First-principles data

When Ga5P2As3 (C2) is calculated with SevenNet-0 (machine-learned potential), the lowest optical-branch frequency at the BZ center (negative for an imaginary mode) is 91.70 cm⁻¹.

We ran MACE-MPA-0 (machine-learned potential) on AlLaTe<sub>2</sub> (P1) and found that its volume is 29.8 A^3/atom.

When LaPdRhTi<sub>2</sub> (I4mm) is calculated with MACE-MPA-0 (machine-learned potential), the Voigt–Reuss–Hill shear modulus is 21.11 GPa, the VRH Young's modulus is 59.32 GPa, the stiffness matrix element C11 is 131.2 GPa, the stiffness matrix element C12 is 80.77 GPa, the stiffness matrix element C13 is 95.14 GPa and the stiffness matrix element C33 is 138.2 GPa.

We ran r2SCAN on ScC3O6H3 (R3m) (on the lattice of YC3O6H3) and found that its mean nearest-neighbor separation is 1.258 Å and its average of the 9 shortest interatomic distances from the Sc site is 2.452 Å.

When HgPd<sub>3</sub> (I4/mmm) is calculated with HSE06, the lowest optical-branch frequency at the BZ center (negative for an imaginary mode) is 115.5 cm⁻¹.

When BCaIr (P-6m2) is calculated with PBEsol, the stiffness matrix element C13 is 55.77 GPa, the stiffness matrix element C33 is 155.0 GPa, the stiffness matrix element C44 is 34.18 GPa, the direction-averaged Drude plasma frequency is 4.837 eV, the ħω_p,ab is 5.608 eV and the direction-averaged ρλ is 15.52 10⁻¹⁶ Ω m².

When K2AlTlI6 (R3) is calculated with LDA, the electron effective mass is 0.52 m_0.

When Al<sub>2</sub>Co<sub>4</sub>GeIn (Pmmm) is calculated with rVV10 (remark: doubtful: it includes the strain energy of another functional's geometry), the formation enthalpy is -0.19 eV atom⁻¹.